DFT results

Sr$_3$YRhO$_6$ (R$\bar{3}$c) was studied in r2SCAN, where its net magnetic moment equals 0.00 μB per atom.
LaCoSi3 (I4mm) was studied in r2SCAN, where its net magnetic moment equals 0.00 μB per atom.
AcIrSi (I4$_1$md) was studied in r2SCAN, where its net magnetic moment equals 0.00 μB per atom.
Within r2SCAN, Ga$_4$As (P$\bar{3}$m1) is found to have a net magnetic moment of 0.00 μB per atom.